DFT (r2SCAN) gives Ca4SiTe2 in I-42d an average volume per atom of 29 Å3/atom.